First-principles data

| crystal | space group | system | functional | result |
|---|---|---|---|---|
| ZnB2Se4 | No. 82 | - | r²SCAN+rVV10 | mh* along the heaviest direction 0.84 m₀; valence-band DOS effective mass 2.70 m₀; separation ΔE between the top valence band and the next lower band at the hole band edge 0.00 eV; minimum VB1–VB2 splitting over states near the VBM 0.00 eV |
| Heusler LuPd2In | Fm-3m | wavelength: 633, thickness: 10 | PBEsol, from the optical spectrum | free-carrier plasma frequency ωp 6.17 eV |
| Mg2Mo3O8 | P63mc | - | r²SCAN with independent particles and HSE06's gap, where absorption reaches 1 per μm | E(α = 1 μm⁻¹) 2.98 eV |
| NaTl2BiF6 | No. 225 | - | HSE | total magnetic moment per atom 0.00 μB/atom |